Computed values

At the DFT (PBEsol) level, ordered Sc0.5Al0.5N (space group R3m) (uniaxially strained by -0.5% along [1-100]) shows a lattice parameter along the a axis of 3.238 angstrom, a c-axis lattice parameter of 16.20 angstrom, a ρ of 3.373 g/cm3, a mean NN distance of 1.946 angstrom, a minimum first-shell distance around Al of 1.896 angstrom and a maximum first-shell Al–neighbour separation r_max of 1.967 angstrom.

At the revTPSS level, ordered Ga0.5Al0.5As (space group P3m1) shows a cell volume per atom of 23 Å³/atom.

At the hybrid DFT (HSE06) level, Ni3In2S2 shandite shows a calculated Eg of 0.0 eV.

According to DFT (PBEsol), ordered Ga0.5Sc0.5N (space group R3m) has a cell volume per atom of 13 Å³/atom.